Calculated properties

Ga3Hf2 [Fdd2, orthorhombic] | DFT (r2SCAN) | heat of formation -0.56 eV/atom
Ga2Ge3N4 [P1, triclinic] | DFT (r2SCAN) | density ρ 5.11 g cm⁻³ | decomposition energy ΔEd (compound minus competing phases) 172 meV atom⁻¹ | E_coh 4.23 eV/atom
Br3Mg2PSn [P-3m1, trigonal] | r2SCAN+rVV10 | heat of formation -1.19 eV/atom
PbS2 [P-3m1, trigonal] | r2SCAN+rVV10 | magnetic moment 0.00 μ_B/atom